DFT results

Task: estimate the one-shot HSE06 on r²SCAN+rVV10 orbitals and geometries result for a free-standing wurtzite (P6_3mc) ZnO(0001) slab with 7 cation layers (2×2 cell, with 2 × (OH⁻ added on the positive face and H⁺ added on the negative face), doped with 2 N for O and 1 O vacancy per 36 Å² cell, dopants in the outermost cation layer at the polarization's negative face) (remark: not checked against measurements).
Answer: dissolution energy of N from NH₃ with formation of H₂O 1.669 eV per N

Q: What does PBEsol on r²SCAN+rVV10 geometries give for a free-standing (110) film of 6 cation layers cut from rutile (P42/mnm) TiO2 (2×1 cell, bare, doped with 2 N for O and 1 O vacancy per 38 Å² cell, dopants in the second cation layer) (remark: not checked against measurements)?
A: The dissolution energy of N from NH₃ with formation of H₂O is 2.627 eV per N and the Δ(E_vac,near − E_vac,far) on doping (faces near to and far from the dopants) is -0.87 eV.

Task: estimate the r²SCAN on r²SCAN+rVV10 geometries result for an unsupported 6-cation-layer (111) slab cleaved from ferroelectric o-ZrO₂ (Pca21) (polar axis c, with 1 × (OH⁻ added on the positive face and H⁺ added on the negative face), doped with 2 N for O and 1 O vacancy per 46 Å² cell, dopants in the middle layers) (remark: not checked against measurements; the doped film is only metastable).
Answer: dissolution energy of N from NH₃ with formation of H₂O 3.053 eV per N

Q: What does PBEsol on r²SCAN+rVV10 geometries give for an unsupported 6-cation-layer (111) slab cleaved from ferroelectric o-Hf₀.₅Zr₀.₅O₂ (Pca21) (polar axis c, Hf and Zr in alternate planes, with 1 × (OH⁻ added on the positive face and H⁺ added on the negative face), doped with 2 N for O and 1 O vacancy per 45 Å² cell, dopants in the outermost cation layer at the polarization's negative face) (remark: not checked against measurements; includes a lasting rearrangement of the host)?
A: The dissolution energy of N from NH₃ with formation of H₂O is 2.214 eV per N.